Simulation summary

AgBiW2O8 in C2/m; r2SCANh; calculated Eg (direct) 3.80 eV; calculated SOC-corrected band gap 3.24 eV; crystal density 8.43 g/cc; energy above the lowest-energy combination of other phases -8 meV per atom